First-principles data

With MN12-SX, we obtain for ordered PbS0.25Se0.5Te0.25 (F222) a median energy of the optical transitions of 3.214 eV.
Calculations on WAlO4 (C2/m) with GGA-PBEsol (remark: doubtful: two programs disagree under PBEsol) yield a median energy of the optical transitions of 5.220 eV.
With GGA-PBEsol, we obtain for MgCu2SiTe3S (Pc) a median energy of the optical transitions of 3.841 eV.
Calculations on BaZrO3 (I4/mcm) (+4.5% shear deformation between [100] and [001]) with optPBE-vdW yield a median energy of the optical transitions of 7.958 eV, an energy relative to the unstrained cell of 7.814 meV/atom and a shear stress of 3.737 GPa.
Calculations on Mg3BN3 (P4/mmm) (+1% biaxial strain in the (001) plane) with mBJ yield a median energy of the optical transitions of 8.836 eV.
With mTASK, we obtain for ordered Si1.5Ge0.5C3 (Cm) a median energy of the optical transitions of 8.265 eV.
Calculations on Sn3HfS3Se5 (P3m1) (biaxial ε_∥ = -2%, (0001) plane) with rev-vdW-DF2 yield a median energy of the optical transitions of 3.943 eV, an energy relative to the unstrained cell of 8.670 meV/atom and a mean in-plane stress, positive in tension of -2.845 GPa.
Calculations on CuAlS2 (Cm) with HSE06 yield a median energy of the optical transitions of 7.108 eV.
Calculations on CsAgCdS2 (I-4m2) with G0W0+BSE yield a median energy of the optical transitions of 6.173 eV.
With r2SCAN+D3(BJ), we obtain for SiI4 (I-43m) a median energy of the optical transitions of 7.260 eV.
Calculations on MgLi2SiS4 (P1) with HSE06 yield a median energy of the optical transitions of 7.736 eV.
Calculations on CdZnSiO4 (P2/m) with r²SCAN yield a median energy of the optical transitions of 10.40 eV.
With r²SCAN, we obtain for AgGaSeSO8 (Cm) a median energy of the optical transitions of 10.54 eV.
Calculations on CuAlSnSe4 (Imma) with r²SCAN yield a median energy of the optical transitions of 4.156 eV.
Calculations on SnTiO3 (R-3c) with M08-SO yield a median energy of the optical transitions of 9.262 eV.
Calculations on Ga2AlB2N5 (Imm2) (+5.4% shear deformation between [010] and [001]) with r²SCAN yield a median energy of the optical transitions of 9.715 eV, an energy relative to the unstrained cell of 18.27 meV/atom and a shear stress of 12.26 GPa.
Calculations on K2SnBr6 (I4/m) with GGA-PBEsol yield a median energy of the optical transitions of 6.961 eV.
Calculations on MgTe (Fm-3m) (+1% axial strain along [001] at fixed cross-section) with r²SCAN yield a median energy of the optical transitions of 4.853 eV.
Calculations on ordered CsMg0.5Zn0.5AgS2 (C222) with GGA-PBEsol yield a median energy of the optical transitions of 5.661 eV.
Calculations on Sn2STe (Amm2) with LDA yield a median energy of the optical transitions of 1.494 eV.
Calculations on alpha-CO (-3.6% axial strain along [001] at fixed cross-section) with HSE06+D3 yield a median energy of the optical transitions of 12.63 eV, an energy relative to the unstrained cell of 2.021 meV/atom and a uniaxial stress, positive in tension of -0.160 GPa.
Calculations on ordered ZnS0.625Se0.25Te0.125 (P3m1) ((0001) plane strained biaxially by +1.5%, remaining dimensions unchanged) with r²SCAN yield a median energy of the optical transitions of 6.071 eV, an energy relative to the unstrained cell of 4.487 meV/atom and a mean in-plane stress, positive in tension of 2.314 GPa.
Calculations on CrSi2 (Fddd) (+2.25% shear strain between [010] and [100]) with r²SCAN yield a median energy of the optical transitions of 2.630 eV, an energy relative to the unstrained cell of 3.373 meV/atom and a shear stress of 4.152 GPa.
With r²SCAN, we obtain for LuAlB2O6 (R-3) a median energy of the optical transitions of 12.38 eV.
With r2SCAN+D3(BJ), we obtain for orthorhombic SiS2 (biaxial ε_∥ = -3%, (010) plane) a median energy of the optical transitions of 7.863 eV, an energy relative to the unstrained cell of 9.521 meV/atom and a mean in-plane stress, positive in tension of -2.089 GPa.
Calculations on Sc2AlNbO7 (C2/m) (C2/m site ordering, fraction of unlike pairs = 100%) with HSE12 yield a median energy of the optical transitions of 10.31 eV.
With TPSS, we obtain for Ti3Pt3GeSi2 (Imm2) a median energy of the optical transitions of 2.930 eV.
Calculations on MgZnGeO4 (Cm) (on the lattice of MgZnHfO4) with HSE06+BSE (remark: doubtful: a control may not isolate what it is meant to, or may not be quite as described) yield a median energy of the optical transitions of 7.623 eV.
With HSE06+BSE, we obtain for B5H9 (I4mm) a median energy of the optical transitions of 9.015 eV.
With GGA-PBEsol, we obtain for ordered BaZr0.5Ti0.5O3 (P4/mmm) a median energy of the optical transitions of 7.038 eV.
With r²SCAN, we obtain for B4BiAsSb2 (Amm2) (-0.8% biaxial strain in the (001) plane) a median energy of the optical transitions of 4.857 eV, an energy relative to the unstrained cell of 1.650 meV/atom and a mean in-plane stress, positive in tension of -1.827 GPa.
With r²SCAN, we obtain for PNbO4 (C2/c) a median energy of the optical transitions of 6.710 eV.